Calculated properties

r2SCAN+rVV10 predicts that tricarbonyl(trimethylenemethane)ruthenium adsorbed on a full inhibitor layer of 1-hexene (bound by BuCHCH2 → C6H11* + ½ H2; 2.7 per nm²), less one molecule per cell, on bare Cu(111) (1.48 nm² cell) (remark: the inhibitors move aside, over an unknown barrier) has a shortest distance from the molecule's C to the surface's Cu of 2.06 Å, a height of the precursor's Ru above the undisturbed layer's top heavy atom of -2.6 Å and a net Bader charge of the adsorbed molecule of -0.85 e.